Simulation summary

- ZrBr2Cl6 (C2/c): r2SCAN+rVV10 ⟨V_Bader⟩(Zr) 12.1 Å3, ⟨V_Bader⟩(Br) 31.0 Å3, ⟨V_Bader⟩(Cl) 31.6 Å3
- Lu2NiSn6 (Cmmm): DFT-r2SCAN ⟨V_Bader⟩(Lu) 16.7 Å3, ⟨V_Bader⟩(Ni) 14.9 Å3, ⟨V_Bader⟩(Sn) 27.0 Å3
- Rh2ZnAl (Fm-3m): DFT-r2SCAN ⟨V_Bader⟩(Rh) 18.6 Å3, ⟨V_Bader⟩(Zn) 10.2 Å3, ⟨V_Bader⟩(Al) 5.3 Å3
- LaRh2Sb2 (P4/nmm): DFT-r2SCAN ⟨V_Bader⟩(La) 22.4 Å3, ⟨V_Bader⟩(Rh) 20.9 Å3, ⟨V_Bader⟩(Sb) 22.3 Å3